The etch step *ZnF + *O + HF(g) + H2O(g) → *ZnF-F + *O-H + H2O(g), where F is shared with Zn and Zn (HF splitting its H-F bond over ZnF and O, with H2O as the proton's relay) on wurtzite-phase ZnO(0001) after fluorination, with 5.6 bridging F per nm² (at a site with one O that starts bonded to Zn at 1.94, Zn at 2.01, Zn at 2.04 and Zn at 2.05 Å, 1.08 nm² cell) was studied in r²SCAN+rVV10 (remark: the polar slab has an unscreened field; the saddle covers only a later part of the step; charges from the smooth valence density), where its Bader charge of the reacting Zn atom at the transition state equals 1.34 e and its Bader charge of the reacting F atom at the transition state equals -0.80 e.